Calculated properties

compound  space group  case  method  remark  result
Ni2CuAl5  R3m  neutral Al vacancy (site 2 of 5), 32-atom cell  DFT-r2SCAN  -  mean radial displacement of the defect's first coordination shell (positive outward) -0.015 Å; largest host-atom relaxation distance 0.041 Å
Mg$_6$Pt$_5$Au  P2/m  neutral Au on the Mg site (Au$_{Mg}$) (next to 2 Au, 4 Mg and 6 Pt), 24-atom cell  DFT-r2SCAN  -  mean radial displacement of the defect's first coordination shell (positive outward) 0.018 Å; largest host-atom relaxation distance 0.089 Å
KCdN3O6  R3  neutral N vacancy, 33-atom cell  DFT-HSE06  -  mean radial displacement of the defect's first coordination shell (positive outward) -0.601 Å; largest host-atom relaxation distance 0.971 Å
Sc$_6$IrAg$_5$  Immm  neutral Ir on the Sc site (Ir$_{Sc}$) (next to 6 Ag, 2 Ir and 6 Sc), 24-atom cell  DFT-r2SCAN  -  mean radial displacement of the defect's first coordination shell (positive outward) 0.031 Å; largest host-atom relaxation distance 1.056 Å
ordered In$_{0.875}$Ga$_{0.125}$P$_{0.875}$Sb$_{0.125}$  Cm  neutral Sb on the P site (Sb$_{P}$) (site 5 of 7), 32-atom cell  DFT-r2SCAN  -  mean radial displacement of the defect's first coordination shell (positive outward) 0.168 Å; largest host-atom relaxation distance 0.209 Å
In$_4$NAs$_3$  Amm2  neutral missing In atom (V$_{In}$) (next to 2 N), 32-atom cell  DFT-r2SCAN  doubtful: the result may have an error that comes from the set-up or the analysis  mean radial displacement of the defect's first coordination shell (positive outward) 0.641 Å
La$_2$Co$_2$Si  R$\bar{3}$m  neutral missing Si atom (V$_{Si}$), 35-atom cell  DFT-r2SCAN  -  mean radial displacement of the defect's first coordination shell (positive outward) -0.162 Å; largest host-atom relaxation distance 0.163 Å
LaCu10In  Pmmm  neutral Cu vacancy (site 2 of 5), 24-atom cell  DFT-r2SCAN  -  mean radial displacement of the defect's first coordination shell (positive outward) 0.014 Å; largest host-atom relaxation distance 0.034 Å
HfMoN$_2$  P$\bar{6}$m2  neutral Mo on the Hf site (Mo$_{Hf}$), 32-atom cell  DFT-r2SCAN  -  mean radial displacement of the defect's first coordination shell (positive outward) 0.046 Å; largest host-atom relaxation distance 0.257 Å
Y$_6$PSe$_3$S$_2$  C2/m  neutral Se on the S site (Se$_{S}$), 36-atom cell  DFT-r2SCAN  -  mean radial displacement of the defect's first coordination shell (positive outward) 0.085 Å; largest host-atom relaxation distance 0.090 Å
AuAgCu$_2$  Pmmm  neutral Cu on the Ag site (Cu$_{Ag}$), 32-atom cell  DFT-r2SCAN  -  mean radial displacement of the defect's first coordination shell (positive outward) -0.064 Å; largest host-atom relaxation distance 0.079 Å
LaTi$_2$Rh$_2$  I4/mmm  neutral Ti on the La site (Ti$_{La}$), 25-atom cell  DFT-r2SCAN  -  mean radial displacement of the defect's first coordination shell (positive outward) -0.057 Å; largest host-atom relaxation distance 0.081 Å
TiNbCo$_6$  P$\bar{6}$m2  neutral Nb on the Co site (Nb$_{Co}$) (site 1 of 2), 24-atom cell  DFT-PBEsol  -  mean radial displacement of the defect's first coordination shell (positive outward) 0.069 Å; largest host-atom relaxation distance 0.189 Å
Sn$_6$GeO$_8$  P6$_3$mc  neutral missing O atom (V$_{O}$) (site 3 of 4), 30-atom cell  DFT-HSE06  -  mean radial displacement of the defect's first coordination shell (positive outward) -0.177 Å; largest host-atom relaxation distance 0.181 Å
ZrIr$_2$Pd  P4/mmm  neutral missing Pd atom (V$_{Pd}$), 32-atom cell  DFT-r2SCAN  -  mean radial displacement of the defect's first coordination shell (positive outward) -0.036 Å; largest host-atom relaxation distance 0.100 Å
Ni5Cu7  Pmm2  neutral Ni vacancy (site 2 of 5), 48-atom cell  DFT-r2SCAN  -  mean radial displacement of the defect's first coordination shell (positive outward) -0.021 Å; largest host-atom relaxation distance 0.065 Å
Mn$_3$WO$_6$  R$\bar{3}$  neutral missing Mn atom (V$_{Mn}$), 40-atom cell  DFT-r2SCAN  not the ground state  mean radial displacement of the defect's first coordination shell (positive outward) 0.193 Å; largest host-atom relaxation distance 0.433 Å
V$_3$SiC  Pnma  neutral missing Si atom (Va$_{Si}$), 40-atom cell  DFT-r2SCAN  -  mean radial displacement of the defect's first coordination shell (positive outward) -0.015 Å; largest host-atom relaxation distance 0.100 Å
Mn2IrCo2PtGa2  P-4m2  neutral Ir-on-Co antisite (site 2 of 2), 32-atom cell  DFT-r2SCAN  -  mean radial displacement of the defect's first coordination shell (positive outward) 0.040 Å; largest host-atom relaxation distance 0.043 Å
Ga$_2$AlAs$_3$  I$\bar{4}$m2  neutral missing Ga atom (V$_{Ga}$), 30-atom cell  DFT-r2SCAN  -  mean radial displacement of the defect's first coordination shell (positive outward) -0.102 Å; largest host-atom relaxation distance 0.103 Å
Li$_4$RuH$_6$  R$\bar{3}$c  neutral missing Li atom (V$_{Li}$) (8-fold site), 44-atom cell  DFT-HSE06  -  mean radial displacement of the defect's first coordination shell (positive outward) 0.119 Å; largest host-atom relaxation distance 0.158 Å
Sc$_4$AgZn$_2$Al  R$\bar{3}$m  neutral Sc on the Al site (Sc$_{Al}$), 32-atom cell  DFT-r2SCAN  -  mean radial displacement of the defect's first coordination shell (positive outward) 0.096 Å; largest host-atom relaxation distance 0.132 Å
NbW$_3$Se$_4$Te$_4$  Pm  neutral missing Te atom (V$_{Te}$) (site 2 of 4), 24-atom cell  r2SCAN+rVV10  -  mean radial displacement of the defect's first coordination shell (positive outward) -0.110 Å; largest host-atom relaxation distance 0.161 Å
Sc2Cu2Bi  P4/mbm  neutral Sc vacancy, 30-atom cell  DFT-r2SCAN  -  mean radial displacement of the defect's first coordination shell (positive outward) 0.027 Å; largest host-atom relaxation distance 0.068 Å
CaAuCu$_4$  F$\bar{4}$3m  neutral missing Au atom (V$_{Au}$), 24-atom cell  DFT-r2SCAN  -  mean radial displacement of the defect's first coordination shell (positive outward) 0.012 Å; largest host-atom relaxation distance 0.111 Å
Hf$_3$NbTi$_2$C$_6$  C2/m  neutral missing Ti atom (V$_{Ti}$), 24-atom cell  DFT-r2SCAN  -  mean radial displacement of the defect's first coordination shell (positive outward) 0.091 Å; largest host-atom relaxation distance 0.097 Å
Sr$_2$Zn$_3$Ga$_5$  P$\bar{4}$m2  neutral missing Sr atom (V$_{Sr}$), 30-atom cell  DFT-r2SCAN  -  mean radial displacement of the defect's first coordination shell (positive outward) -0.025 Å; largest host-atom relaxation distance 0.075 Å
Zr$_2$CoNi$_3$Si$_4$  P$\bar{4}$m2  neutral Ni on the Co site (Ni$_{Co}$), 40-atom cell  DFT-PBEsol  -  mean radial displacement of the defect's first coordination shell (positive outward) 0.011 Å; largest host-atom relaxation distance 0.012 Å
BaPtCu  P$\bar{6}$m2  neutral missing Cu atom (V$_{Cu}$), 24-atom cell  DFT-r2SCAN  -  mean radial displacement of the defect's first coordination shell (positive outward) 0.134 Å; largest host-atom relaxation distance 0.134 Å
ordered Ga$_{0.5}$Al$_{0.5}$P  P3m1  neutral missing P atom (V$_{P}$) (site 7 of 8), 48-atom cell  DFT-r2SCAN  -  mean radial displacement of the defect's first coordination shell (positive outward) -0.174 Å; largest host-atom relaxation distance 0.208 Å
CoNi$_4$  R$\bar{3}$m  neutral missing Ni atom (V$_{Ni}$) (next to 3 Co and 9 Ni), 35-atom cell  DFT-PBEsol  -  mean radial displacement of the defect's first coordination shell (positive outward) -0.026 Å; largest host-atom relaxation distance 0.029 Å
RuCu$_3$Al$_8$  C222  neutral Ru on the Cu site (Ru$_{Cu}$) (site 1 of 3), 36-atom cell  DFT-r2SCAN  -  mean radial displacement of the defect's first coordination shell (positive outward) 0.011 Å; largest host-atom relaxation distance 0.046 Å